Simulation summary

[r2SCAN+rVV10] FH4Li4Ru (P-1): heat of formation = -0.8 eV atom⁻¹
[r2SCAN meta-GGA] Ca5O8Y2 (Immm): heat of formation = -3.3 eV atom⁻¹